Calculated properties

[DFT-PBE] Sn3GeSi2N8 (Pm, monoclinic), (001) in-plane biaxial strain of +1%: longest Si–neighbour distance in the first coordination sphere = 1.860 angstrom, out-of-plane strain normal to (001) = -0.771 %
[DFT-PBE] HfCo2PdSi4 (Pm, monoclinic), (010) in-plane biaxial strain of -2.25%: longest Si–neighbour distance in the first coordination sphere = 3.097 angstrom, out-of-plane strain normal to (010) = 3.533 %
[DFT-PBEsol] CoNi4Si10 (Immm, orthorhombic), (010) in-plane biaxial strain of +2%: longest Si–neighbour distance in the first coordination sphere = 2.715 angstrom, out-of-plane strain normal to (010) = -2.422 %
[DFT-PBEsol] NbMoTiVSi4 (Pmm2), +1.2% biaxial strain in the (010) plane: longest Si–neighbour distance in the first coordination sphere = 3.122 angstrom, out-of-plane strain normal to (010) = -1.111 %